- Sn₂Au₂Sr (P2₁/m): r²SCAN atomic volume 25 Å³/atom